Calculated properties

compound & space group & case & method & remark & result \\
\hline
beta′-AgZn & Pm-3m & - & PBEsol & not checked against measurements & Fermi surface area (both spin channels included) 38.1 Å⁻²; v$_{F}$ (Fermi-surface average) 14.9 ×10⁵ m/s; N(E$_{F}$) 0.242 states/(eV atom) \\
InGaZnO$_{4}$ in a low-density amorphous state at 5.53 g/cm³ & - & O atom (bonded to 1 Ga and 2 Zn at 1.86 to 2.00 Å), defect-free, quenched sample 5 & r²SCAN with semicore states & such values missed their lab check; a learned potential made the glass & oxygen-17 quadrupolar coupling C_Q 3.28 MHz \\
electron-impact fragmentation of Mo(C$_{4}$H$_{6}$)(CO)$_{2}$ gas into the anion Mo(C$_{4}$H$_{6}$)(CO)⁻ and the cation CO⁺ & - & ligand: butadiene & ωB97M-V//ωB97X-D3(BJ) & not checked against measurements; a ground state's spin is unsure & thermochemical threshold E$_{th}$(0 K) 15.24 eV \\
HfO2/SiO2 on Si(001) (model 2) & - & model's only O atom bonded to two Si and one Hf in the amorphous SiO2 on the channel's upper face in a stack & PBEsol on HSE06 geometries & atoms' shifts narrowly missed their lab check; one small model of the interface & initial-state O 1s binding-energy shift (relative to the mean line inside the amorphous SiO2 on the channel's upper face) 0.92 eV \\
4H-carborundum & P6$_{3}$mc & substitutional Fe impurity at the C site, 4H polytype, quasi-cubic (k) C site, charge +2, 2 unpaired electrons, Fe relaxed off the site, no free-carrier scattering, averaged over directions & r²SCAN + T-matrix and Boltzmann transport & this method missed its lab check on dopants that give free carriers; the defect's scattering is probably a little low; leaves out scattering by the defect's spin or reorientation; may not be converged in the phonon mesh; rough, as it's largely extrapolated to long waves & phonon heat conductivity for 1 × 10²¹ defects per cubic centimeter at 300 K 65.2 W/m-K \\
amorphous In-Ga-Zn-O (In:Ga:Zn = 2:1:1) & - & O atom (bonded to 2 In and 1 Zn; to 3 In and 1 Zn without the defect; 3.43 Å from the defect) at interstitial H (charge -1; as a hydroxyl; nearest metals Ga at 2.4 Å, In at 2.5 Å, In at 2.6 Å, Zn at 2.7 Å and In at 3.0 Å) & r2SCAN & not checked against measurements; a learned potential made the glass; it may ionize in a larger cell; metals trap two of the electrons, and in HSE06 such forms are almost never as stable as charge +1; without the cell's charged background, about 0.2 eV higher per unit of positive charge; with the core hole its sign may differ & initial-state O 1s core-level binding energy shift relative to the O average in the defect-free film -0.36 eV; ΔE$_{B}$(O 1s, initial state) with respect to the same site in the defect-free cell -0.30 eV \\
clean Co(0001) surface & - & reaction Hf(NMe2)4 → Hf(NMe2)3* + NMe2* (Hf(NMe2)4 = tetrakis(dimethylamido)hafnium) at a full inhibitor layer of acetic acid (bound by AcOH → C2H3O2* + ½ H2; 6.8 per nm²), 1.47 nm² cell & r²SCAN+rVV10 & not checked against measurements; a structure isn't fully relaxed; from a constrained structure, not a true saddle; the inhibitors move aside, over an unknown barrier & transition-state level, with the zero of energy at the separated reactants 2.52 eV; barrier height measured from the adsorbed state 2.99 eV \\
reaction Ru(dmpd)* + O* → Ru(CH3C(CH)CHC(CH2)CH3)* + OH* on Ru(10-15) & - & dmpd: 2,4-dimethylpentadienyl & non-spin-polarized r²SCAN+rVV10//rev-vdW-DF2 & the same calculation in rev-vdW-DF2 missed its lab check; these minima needn't be the lowest & forward barrier height from the neighbouring reactant-side minimum to the transition state 1.422 eV; reverse activation energy relative to the adjacent product-side local minimum 0.346 eV \\
Si-O bond cleavage in Si(OH)$_{3}$-OH by H$_{3}$PO$_{4}$ in aqueous solution & - & 3 further explicit waters, etchant at 1 mol/L, associative path & LC-ωPBE-D3(BJ)/SMD//B3LYP-D4 & this method missed its lab check & free energy of the product complex with respect to the isolated reactants at 25 °C 12.4 kJ mol⁻¹ \\
amorphous In-Ga-Zn-O (In:Ga:Zn = 1:4:1) & - & O atom (bonded to 1 In and 2 Ga at 1.86 to 2.11 Å) (the lower in coupling of 2 such), defect-free, quenched sample 1 & HSE06 on r²SCAN geometries & such values missed their lab check; a learned potential made the glass & oxygen-17 quadrupolar coupling C_Q 3.96 MHz \\
molybdenum (Mo) & Im$\bar{3}$m & random distribution of interstitial hydrogen, 6.0 per 100 lattice sites & PBEsol & - & crystallographic density D$_{x}$ 10.4 g/cm3; volume change relative to the perfect crystal with the same number of lattice sites (uncertainty at least 0.5 percentage points) 1.2 % \\
SiBr$_{2}$Cl surface species on a Mo$_{5}$Si$_{3}$(110) slab with silicon termination & - & - & rev-vdW-DF2 & - & shortest Cl–Mo bond length between adsorbate and surface 2.63 angstrom; shortest Si–Mo bond length between adsorbate and surface 2.47 angstrom; d(Cl–Si) in the adsorbate 2.18 angstrom; d(Si–Br) in the adsorbate 2.28 angstrom \\